compound, symmetry, system, theory, result
Ni₄PdIr₃, No. 25, cell parameters taken from Co₃PdNi₄, DFT-PBEsol, density of states within about 0.2 eV of the Fermi energy 1.248 states/eV per atom
Cd₂ZnTi, No. 123, cell parameters taken from TiZnIn₂, HSE03, density of states within about 0.2 eV of the Fermi energy 0.402 states/eV per atom; spin polarization near the Fermi level -28.85 %; highest spin moment of any atom 1.661 μB